alpha-CaB2H8 [Fddd], neutral Ca interstitial, 44-atom cell, from the pure elements | PBEsol | formation energy 0.8 eV
Cu₄LaCa₂Si₄ [C2/m] | PBEsol | density of states within about 0.4 eV of the Fermi level 0.458 states/eV per atom
two-layer pseudowollastonite (calcium metasilicate), In substitutional on Si (site 1 of 2), sublattice concentration 1/6 | r2SCAN+D4 | net spin moment of the cell 1 μB | largest spin moment on one atom 0.244 μB
AlNiPdHf [P6₃mc] | PET-OMat-S (machine-learned potential) | formation energy -0.7 eV per atom
Ga₂CaBaSi₂ [P6₃/mmc], neutral Ga vacancy, supercell size: 36 atoms, reference: pure elements | PBEsol | formation energy 1.6 eV
WZr₂Ge₂ [P4/mbm], Ta substitutional on Zr, sublattice concentration 1/12 | mBEEF | density of states within about 0.4 eV of the Fermi level 0.371 states/eV per atom
ZnCdO₂ [Pna2₁], (100) slab, t_film = 5.9 Å | r²SCAN | electron affinity 4.6 eV
TiCuNaF₆ [P312] | r²SCAN (remark: doubtful: two programs disagree under PBEsol) | extinction coefficient at 193 nm 0.616
Au₄MgBa₂Si₃ [P4̄m2], Al substitutional on Si (4-fold site), sublattice concentration 1/12 | HISS | density of states within about 0.4 eV of the Fermi level 0.326 states/eV per atom
PdLi₂Br₆ [P3̄1m], nanosheet, 3 monolayers | TASK | calculated band gap 1.7 eV
Al₇Ag₄ [P1] | r2SCAN+SOC | density of states within about 0.4 eV of the Fermi level 0.294 states/eV per atom
Ga₂Zn₃Se₆ [R3], B substitutional on Zn, sublattice concentration 1/9 | r2SCAN+D3(BJ)-ATM | substitution energy 3.4 eV
bismuth tetratitanate [P1̄], P substitutional on O (site 5 of 6), sublattice concentration 1/22 | r2SCAN+D3(BJ) | net spin moment of the cell 1 μB | largest spin moment on one atom 0.190 μB
Ni₃RuTi₄ [P4/mmm], Mo substitutional on Ru, sublattice concentration 1/4 | SOGGA | density of states within about 0.4 eV of the Fermi level 1.180 states/eV per atom
Pd₃ZrSc₂ [P4/mmm], (110) slab, t_film = 6.8 Å | HSE06 (remark: doubtful: it includes the strain energy of another functional's geometry) | surface energy 1.2 J/m²
Pt₃Sn₂S₂Se₈ [P3m1], neutral native Se interstitial, supercell size: 45 atoms, reference: pure elements | rVV10 | formation energy 1.4 eV